DFT results

## gas-phase proton-transfer reaction W(NH2)3F3 + NH3 → W(NH2)4F2 + HF
PW6B95-D3(BJ)//ωB97X-D3(BJ) results
remark: the same calculation in ωB97M-V missed its lab check on transition metals' reaction enthalpies
reaction enthalpy at 298 K: 84.6 kJ/mol